First-principles data

crystal & symmetry & functional & remark & maximum zone-center phonon frequency (no LO-TO splitting) [cm^-1] \\
\hline
AsSeBr & P21/m & r2SCAN+D3(BJ)-ATM & without LO-TO splitting & 260 \\